Calculated properties

When C2H7O8PSr (#14) is calculated with r2SCAN+rVV10 shifted to the HSE06 gap, the onset of direct absorption at 1 per μm is 6.98 eV, the computed onset above band gap is 0.10 eV, the onset of direct absorption at 10 per μm is 6.99 eV, the direct absorption at 589 nm is 0.00 per μm and the efficiency of an ideal solar cell 0.5 μm thick by direct absorption is 0.0 %.
When Au2RaO4 (#88) is calculated with r2SCAN shifted to the HSE06 gap, the onset of direct absorption at 1 per μm is 3.08 eV, the computed onset above band gap is 0.05 eV, the onset of direct absorption at 10 per μm is 4.01 eV, the direct absorption at 589 nm is 0.00 per μm and the efficiency of an ideal solar cell 0.5 μm thick by direct absorption is 3.3 %.
When NdLi2K5F10 (#62) is calculated with r2SCAN shifted to the HSE06 gap (remark: 4f levels left out), the onset of direct absorption at 1 per μm is 8.97 eV, the computed onset above band gap is 0.14 eV, the onset of direct absorption at 10 per μm is 9.68 eV, the direct absorption at 589 nm is 0.00 per μm and the efficiency of an ideal solar cell 0.5 μm thick by direct absorption is 0.0 %.
When C11H9FN2O2 (#2) is calculated with r2SCAN+rVV10 shifted to the HSE06 gap, the onset of direct absorption at 1 per μm is 4.32 eV, the computed onset above band gap is 0.05 eV, the onset of direct absorption at 10 per μm is 4.38 eV, the direct absorption at 589 nm is 0.00 per μm and the efficiency of an ideal solar cell 0.5 μm thick by direct absorption is 0.0 %.